Calculated properties

A surface W atom (bonded to 10 W, and to F of the adsorbate; 0.1 Å above the adsorbate-free surface's top heavy atom; one of 7 alike) beside the adsorbed product of the step WF5* → WF4* + F* (earlier: WF6 dissociates at its bond to F) on W(110) (clean surface) (coverage = 0.88/nm2) was studied in r2SCAN+rVV10 (remark: the product may have lower forms), where its length of the shortest tungsten–tungsten bond equals 2.70 Å, its W-W bond length (max) equals 3.22 Å and its surface–adsorbate W–F bond length equals 2.27 Å.

An O atom (bonded to 4 Ga; 3.84 Å from the defect) at interstitial H (charge -1; as a hydroxyl; nearest metals Zn at 2.3 Å, Ga at 2.3 Å, Ga at 2.4 Å, Ga at 2.7 Å and Ga at 3.0 Å) in amorphous Ga-Zn oxide (Ga:Zn = 5:1) was studied in HSE06 on r2SCAN geometries (remark: such values missed their lab check; a learned potential made the glass; metals trap two of the electrons; includes a lasting rearrangement of the glass), where its ¹⁷O C_Q equals 2.10 MHz.